DFT results

Within DFT-r2SCAN, the complex formed by a C self-interstitial and a N interstitial defect in 4H-silicon carbide (4H polytype, charge +1, Cs symmetry) is found to have a smallest bond length r(C–C) in the defect center of 1.343 Å, a N–C bond length at the defect of 1.427 Å and a total spin moment m_spin of 0 μ_B.